Q: What does TASK on r²SCAN geometries give for Be-substituted 4H-SiC (P63mc, 2.78% of C atoms replaced, dopant density 1.3×10²¹ cm⁻³) (neutral dopant in a periodic supercell, quasi-cubic site with 4 Si neighbors, undoped r2SCAN lattice parameters, 3m site symmetry, without SOC) (remark: not checked against measurements; another form is close in energy, and other methods may prefer it; the valence band edge is ill-defined)?
A: The computed mean energy of the third-lowest minority-spin impurity band in the gap (above the valence band edge) is 1.86 eV, the computed bottom of the third-lowest minority-spin impurity band in the gap (above the valence band edge) is 1.51 eV, the computed top of the third-lowest minority-spin impurity band in the gap (above the valence band edge) is 2.12 eV, the filling of the third-lowest minority-spin impurity band in the gap is 0.0 %, the share on Be of the third-lowest minority-spin impurity band in the gap is 24 % and the share on Be's neighbors of the third-lowest minority-spin impurity band in the gap is 33 %.

Task: estimate the HSE06 on r²SCAN geometries result for Zn-substituted 4H-SiC (P63mc, 2.78% of C atoms replaced, dopant density 1.3×10²¹ cm⁻³) (ordered array of neutral impurities on hexagonal (h) sites, 4 nearest-neighbor Si, pure host's r2SCAN lattice, local symmetry 3m, spin-orbit coupling neglected) (remark: not checked against measurements; another form is close in energy, and other methods may prefer it).
Answer: computed mean energy of the third-lowest minority-spin impurity band in the gap (above the valence band edge) 3.06 eV, computed bottom of the third-lowest minority-spin impurity band in the gap (above the valence band edge) 2.97 eV, computed top of the third-lowest minority-spin impurity band in the gap (above the valence band edge) 3.29 eV, filling of the third-lowest minority-spin impurity band in the gap 0.0 %, share on Zn of the third-lowest minority-spin impurity band in the gap 26 % and share on Zn's neighbors of the third-lowest minority-spin impurity band in the gap 31 %